* anatase titania, F$_\text{O}$–V$_\text{Ti}$, charge -3, atom: Ti with 5 O at 1.81 to 2.15 Å and 1 F at 1.97 Å, 2.0 Å from the defect: HSE06 ΔSCF on r2SCAN geometries (remark: such values missed their lab check, which had only other elements) Ti 2p core-level shift relative to the perfect crystal -0.35 eV
* TiN(001)/monoclinic HfO$_{2}$(010)/TiN(001) capacitor with excess oxygen (3.7 atoms/nm²), Ti atom (bonded to 4 N at 1.94 to 2.15 Å and 1 O at 1.95 Å; 2.2 Å from the defect's centre; in the electrode's outer plane) at an N vacancy (in the electrode's outer plane) in a stack: PBEsol ΔSCF on r2SCAN geometries (remark: atoms' shifts narrowly missed their lab check; one small model of the interface) Ti 2p core-level shift (CLS) referenced to the same atom in the defect-free cell -0.32 eV, Ti 2p initial-state shift referenced to the same atom without the defect -0.40 eV, final-state component of the Ti 2p CLS vs. the same atom in the defect-free cell 0.08 eV
* TiN(001)/monoclinic ZrO$_{2}$(010)/TiN(001) capacitor with excess oxygen (5.5 atoms/nm²), Ti atom (bonded to 3 O at 1.78 to 2.32 Å and 2 N at 1.94 to 2.05 Å; 1.7 Å from the defect's centre; 0.8 Å outside the electrode's outer plane) at a Ti vacancy (in the electrode's outer plane) in a stack: PBEsol ΔSCF on r2SCAN geometries (remark: atoms' shifts narrowly missed their lab check; one small model of the interface; includes a wider rearrangement of the stack; atoms move off their sites) Ti 2p core-level shift (CLS) referenced to the same atom in the defect-free cell 0.43 eV, Ti 2p initial-state shift referenced to the same atom without the defect 0.08 eV, final-state component of the Ti 2p CLS vs. the same atom in the defect-free cell 0.35 eV
* o-phase Hf$_{0.5}$Zr$_{0.5}$O$_{2}$ MIM stack (TiN(111) electrodes, O excess of 5.6 atoms nm⁻²), Ti atom (bonded to 7 O at 2.08 to 2.23 Å and 1 Zr at 2.62 Å; 3.1 Å from the defect's centre; 2.5 Å into the orthorhombic Hf0.5Zr0.5O2 from the electrode's outer plane that the polarization points towards) at Al on N's site (in the electrode's outer plane that the polarization points towards) in a stack: LAK ΔSCF on r2SCAN geometries (remark: atoms' shifts narrowly missed their lab check; one small model of the interface; the oxide has a head-to-head domain wall; includes a wider rearrangement of the stack; atoms move off their sites) Ti 2p core-level shift (CLS) referenced to the same atom in the defect-free cell -0.29 eV
* a-HfO$_{2}$/a-SiO$_{2}$ capacitor with TiN(001) top and bottom electrodes and an extra 1.7 O atoms per nm², Ti atom (bonded to 5 N at 1.91 to 2.21 Å; 2.0 Å from the defect's centre; in the electrode's outer plane against the amorphous HfO2) at an O vacancy (2.1 Å into the amorphous HfO2 from the electrode's outer plane) in a stack: LAK ΔSCF on r2SCAN geometries (remark: atoms' shifts narrowly missed their lab check; one small model of the interface; includes a wider rearrangement of the stack; atoms move off their sites) Ti 2p core-level shift (CLS) referenced to the same atom in the defect-free cell -0.03 eV
* TiN(001)/amorphous Al$_{2}$O$_{3}$/TiN(001) with an excess of 5.2 O atoms nm⁻², Ti atom (bonded to 5 N at 2.05 to 2.16 Å; 2.2 Å from the defect's centre; 4.3 Å into the electrode from the electrode's outer plane) at an N vacancy (4.3 Å into the electrode from the electrode's outer plane) in a stack: r2SCAN ΔSCF (remark: atoms' shifts narrowly missed their lab check; one small model of the interface; the stack has a lower, rebuilt form) Ti 2p core-level shift (CLS) referenced to the same atom in the defect-free cell -0.31 eV